Computed values

LAK predicts that C1 N7 Nb8 (C2/m) (under uniaxial strain of +1% in the [100] direction) has a density of states within about 0.4 eV of the Fermi energy of 0.261 states/eV per atom.
PBEsol gives HfNbN2 (C2) a density of states within about 0.4 eV of the Fermi energy of 0.340 states/eV per atom and an E − E(C2/m ordering) of 19.11 meV/atom.
PBE gives Ir1 Ni3 Si8 (R-3m) (biaxial ε∥ = -1.2%, (0001) plane) a density of states within about 0.4 eV of the Fermi energy of 0.258 states/eV per atom, an elastic strain energy of 3.438 meV/atom and a ⟨σ∥⟩ (tension positive) of -3.097 GPa.
PW91 predicts that Ir1 Ni7 Si8 (Cm) (pressure: 4 GPa) has a density of states within about 0.4 eV of the Fermi energy of 0.278 states/eV per atom.